formula & case & functional & remark & effective formation energy at 300 °C relative to the stoichiometric bulk crystal [eV] \\
\hline
vacant Si site on the Si-terminated (112) facet of MoSi2 in the C11b structure & surface atoms displaced to the lowest-energy structure found in the as-cut cell & GGA-PBEsol & not checked against measurements; may depend on the cell's size; this form of the face wouldn't be stable in equilibrium; may not be converged with the cell's size & 0.86 \\
titanium adatom on the silicon-terminated (021) face of C49-phase TiSi2 & surface atoms displaced to the lowest-energy structure found in the as-cut cell & RPBE & not checked against measurements; uses lower magnetic states in which it wasn't relaxed & 1.50 \\